Compound & Symmetry & Case & Theory & Result \\
\hline
AlB2N2P & P3m1, No. 156 & - & ωB97X & computed band gap 5.69 eV \\
Cu6InSn2 & C2/m, No. 12 & in the unit cell of Au6InSn2 & AM05 & density of states within about 0.2 eV of the Fermi level 0.407 states/eV per atom \\
CuAlO2 & R3m & - & DFT-HSE06 & computed band gap 0.00 eV \\
NiAgSn2 & P21/m & -4.5% uniaxial strain along [010] & DFT-PBEsol & computed band gap 0.00 eV \\
CdH12TeO9 & R3, No. 146 & under 1.5 GPa & DFT-HSE06 & computed band gap 5.83 eV \\
Ca2Ir4InSi3 & P-4m2, No. 115 & - & DFT-PBEsol & density of states within about 0.2 eV of the Fermi level 0.401 states/eV per atom; shear modulus (Hill average) 49.17 GPa; Young's modulus (Hill average) 133.5 GPa; elastic constant C11 209.6 GPa; elastic constant C12 125.1 GPa; elastic constant C13 126.6 GPa \\
Ta2HfGe3C6 & P3m1, No. 156 & - & DFT-PBEsol & bulk modulus 179 GPa \\
Sc5Sb4O & Immm, No. 71 & - & DFT-r2SCAN & density 5.365 g/cm³; mean distance to the nearest neighbour 2.729 Å; lattice constant a 3.815 Å; lattice constant b 5.793 Å; lattice constant c 20.39 Å; mean distance from the O site to its 6 nearest neighbours 2.593 Å \\